Calculated properties

monoclinic Co3TiHf2Ge2Si (#6) / GGA-PBE (remark: doubtful: it includes the strain energy of another functional's geometry) / enthalpy of mixing ΔH_mix from the P3 end members Ti3Co3Ge2Si and Hf3Co3Ge2Si -1.431 meV per atom